Simulation summary

r²SCAN predicts that La2Cu2O5 (C2/m) has an electron mass (along b) of 2.6 m_e, an electron mass (at 25° from [10−1]) of 14 m_e and an electron mass (at 24° from [101]) of 29 m_e. r2SCAN+U predicts that Ca3Fe2Ga2O10 (Pc) has an electron mass (normal to the ab plane) of 0.40 m_e, an electron mass (along b) of 2.2 m_e and an electron mass (along a) of 3.6 m_e. r²SCAN predicts that CaO2 (I4/mmm, #139) has an electron mass (in the ab plane) of 3.1 m_e and an electron mass (along c) of 0.68 m_e. r2SCAN+rVV10 predicts that PdKHCl6 (P-1, #2) has an electron mass (at 11° from [10−1]) of 1.9 m_e, an electron mass (at 17° from [111]) of 3.9 m_e and an electron mass (at 12° from [1−11]) of 34 m_e. r2SCAN+rVV10 gives NaAgSnCl6 (P-31c) an electron mass (in the ab plane) of 0.62 m_e and an electron mass (along c) of 0.52 m_e. r²SCAN gives Nb3Sb3O13 (Cm, #8) an electron mass (at 12° from c) of 2.2 m_e, an electron mass (at 12° from the normal to the bc plane) of 2.4 m_e and an electron mass (along b) of 4.3 m_e. r²SCAN predicts that KCa2(HPO4)(H2PO4)3·2H2O (P1, #1) has an electron mass (at 16° from b) of 0.52 m_e, an electron mass (at 11° from a) of 0.53 m_e and an electron mass (at 7° from the normal to the ab plane) of 0.61 m_e. r2SCAN+U predicts that UInCl6 (R-3, #148) has an electron mass (in the ab plane) of 23 m_e and an electron mass (along c) of 36 m_e. r2SCAN+rVV10 predicts that BiNdI6 (C2, #5) has an electron mass (at 5° from [101]) of 0.56 m_e, an electron mass (along b) of 1.8 m_e and an electron mass (at 3° from [10−1]) of 2.6 m_e. r2SCAN+rVV10 predicts that C14H10N2 (P21/c) has an electron mass (along b) of 1.7 m_e and an electron mass (along c) of 5.5 m_e. r2SCAN+rVV10 predicts that C10H12I4N2Pb (P21/c, #14) has an electron mass (along c) of 0.33 m_e and an electron mass (along b) of 0.34 m_e. r2SCAN+U+rVV10 predicts that TiTlNa2Br6 (P1, #1) has an electron mass (at 19° from [01−1]) of 5.8 m_e, an electron mass (at 7° from the normal to the bc plane) of 8.0 m_e and an electron mass (at 22° from [011]) of 10 m_e.